Calculated properties

According to DFT (LDA), MgZr3N [Pmmm] has a cell volume per atom of 18 Å³/atom.

At the DFT-HSE06 level, wurtzite AlSb [P63mc] (-0.75% biaxial strain in the (0001) plane) shows a calculated direct band gap of 1.728 eV. In the lab, unstrained AlSb (zincblende, F-43m) shows a smallest direct gap of 2.3 eV (0 K, at zone centre).

According to PET-OMat-S (machine-learned potential), ordered Sr0.25Ca0.75S [P4/mmm] has a lowest optical phonon frequency at Γ (imaginary shown as negative) of 74.11 cm-1, a mean κ_lat (T = 300 K) of 8.915 W/m·K, an in-plane (⊥ c) lattice thermal conductivity at 300 K of 9.987 W/m·K, a c-axis lattice thermal conductivity at 300 K of 6.771 W/m·K and a mean phonon thermal conductivity κph at 300 K, excluding phonon-isotope scattering of 9.111 W/m·K.

At the DFT-HSE06 level, MgTaZn [P4/nmm] shows a DOS within ~0.2 eV of EF of 0.389 states/eV per atom.

At the MACE-MPA-0 (machine-learned potential) level, NiPt3Al8 [Pm-3m] shows a longitudinal wave velocity of the polycrystalline aggregate of 4.882 km s⁻¹, an isotropic aggregate VS of 2.405 km s⁻¹ and a Debye temperature derived from elastic moduli of 313.2 K.

At the PET-OMat-S (machine-learned potential) level, La2Rh3Ge [R-3m] (-1.5% biaxial strain in the (0001) plane) (remark: without LO-TO splitting) shows a highest phonon wavenumber at q = 0 (without LO–TO splitting) of 243 cm-1.

At the WC level, LuMo5 [P4/mmm] (+1% uniaxial strain along [100]) shows a DOS within ~0.2 eV of EF of 0.769 states/eV per atom.

At the OFR2 level, SrPb2Bi [P4/mmm] shows a Fermi velocity averaged over the Fermi surface of 6.168 10⁵ m/s.

According to DFT (LDA), Ag5Cu [Pmmm] has a cell volume per atom of 15 Å³/atom.

According to RPA@r²SCAN, ordered Mg0.5Zn0.5Se [P-4m2] has a heat of formation of -1.2 eV per atom.

According to DFT-r2SCAN, Al2Ga2P3As [Fmm2] has a max. Γ phonon freq. (computed cell) of 436.4 cm-1.

At the optB86b-vdW level, Ti4Si3Ge [C2/m] (remark: doubtful: it includes the strain energy of another functional's geometry) shows a heat of formation of -0.5 eV per atom.

According to PET-MAD-S 1.6 (machine-learned potential), Rb3AuI2 [Immm] (remark: without LO-TO splitting) has a highest phonon wavenumber at q = 0 (without LO–TO splitting) of 89 cm-1.

At the r²SCAN-L level, PdAuIn2 [P-3m1] (-3% equibiaxial strain in (0001)) shows a cell volume per atom of 21 Å³/atom.

According to MN12-SX, HfPt2Se5Te [Cm] has a calculated energy gap of 1.0 eV.

According to LAK, Rb3LuBr6 [R-3] (remark: doubtful) has a directional harmonic mean hole mass ⟨1/mh*⟩⁻¹ of 5.130 mₑ.

At the DFT-PBEsol level, Li2PbSe2 [P-3m1] shows a direction-averaged n(0) of 2.870.

At the DFT-HSE06 level, MgNi2Al [P4/mmm] (ε_[110] = +2.25%, uniaxial) shows a DOS within ~0.2 eV of EF of 0.265 states/eV per atom, a Fermi velocity averaged over the Fermi surface of 10.08 10⁵ m/s, a strain energy of 3.068 meV atom⁻¹ and a uniaxial normal stress (compression negative) of 2.963 GPa.

At the DFT-PBEsol level, Ta2WTi [F-43m] (remark: without LO-TO splitting) shows a highest phonon wavenumber at q = 0 (without LO–TO splitting) of 231 cm-1.

According to DFT-r2SCAN, Zn3Al [P-6m2] has a cell volume per atom of 15 Å³/atom.

According to r²SCAN+D3(BJ), ordered SrS0.5Te0.5 [P4/mmm] (fixed Ba2STe cell) has a calculated energy gap of 2.7 eV.

At the DD-RSH-CAM level, solid hydrogen peroxide (HO) (at 8 GPa) shows a calculated direct band gap of 10.90 eV.

At the DFT-HSE06 level, SrAu2CuGe [Imm2] shows a calculated energy gap of 0.0 eV.

According to LC-ωPBE, Al3PSb2 [P3m1] (ε_[0001] = +1.6%, uniaxial) has a calculated energy gap of 5.4 eV.